Simulation summary

r2SCAN+rVV10 run on a shorted capacitor of wurtzite Al0.67Sc0.33N (0001) between Ta-ended TaN(111) electrodes, 8 cation planes thick, ordered alloy with zigzag chains of the rarer cation, rock-salt TaN strained to fit the film, abrupt single-domain model, at the interface that the polarization points toward (remark: not checked against measurements; the electrode is strained by up to 5.4%) finished: areal density of contacts from the film's Sc to the electrode's Ta = 10.9 per nm², shortest length of contacts from the film's Sc to the electrode's Ta = 3.00 Å, mean length of contacts from the film's Sc to the electrode's Ta = 3.06 Å